r2SCAN gives the (001) surface plane of CuAl (#51) a surface energy of 0.85 J/m2.
HSE06 predicts that La$_{12}$BiNb$_3$O$_{28}$ (#6) has a calculated band gap of 3.77 eV.
r2SCAN gives MnGe (#194) an energy of formation of -0.13 eV/atom.
r²SCAN+rVV10 predicts that CaPbN2 (R-3m) has a volume of 14.2 Å³/atom.
r²SCAN+rVV10 predicts that MgBe$_3$TeSe$_3$ (#186) has an energy of formation of -0.91 eV/atom.
HSE06 gives Hf2N2Te (Immm) a calculated least direct gap of 1.51 eV and a calculated band gap with spin-orbit coupling of 1.14 eV.
r2SCAN predicts that AgNiVO$_4$ (#91) (remark: the magnetic order is undecided) has a net moment of 0.29 μB/atom.
r²SCAN+rVV10 predicts that CaSn$_2$Bi (#63) has an energy of formation of -0.42 eV/atom.